First-principles data

Formula & Space group & Case & Method & Remark & Result \\
\hline
LaY5Sb6 & No. 12 & - & DFT-PBEsol & - & E_form -1.21 eV per atom \\
Fe2Co2Al7 (010) & No. 12 & 11.1 Å slab & HSE03 & - & computed energy gap 0.00 eV \\
Nb6CP2 & No. 12 & neutral niobium monovacancy (VNb) (14-fold site), 27 atoms per supercell & hybrid DFT (HSE06) & - & mean density of states in a window of roughly ±0.4 eV centred on EF 0.375 states/eV per atom \\
TaW2S4Te2 & No. 8 & - & DFT (LDA) & doubtful: it includes the strain energy of another functional's geometry & E_form -0.77 eV per atom \\
MnFe2Ni3 (010) & No. 38 & 3.4 Å slab & HISS & - & mean density of states in a window of roughly ±0.2 eV centred on EF 0.143 states/eV per atom; DOS spin polarization near EF 98.43 %; largest local spin magnetic moment μ_spin 4.404 Bohr magnetons \\
BaSr3Zn2 & No. 99 & - & PET-OMat-S (machine-learned potential) & - & lowest ω_opt(Γ) (< 0 if imaginary) 29.68 1/cm \\
Ga5PAs4 & I-4m2 & (100) surface, 7.9 Å film & DFT (r2SCAN) & - & surface energy 0.74 J/m² \\
B2NP (100) & No. 115 & 13.0 Å slab & BEEF-vdW & - & conduction band minimum below the vacuum level 4.93 eV \\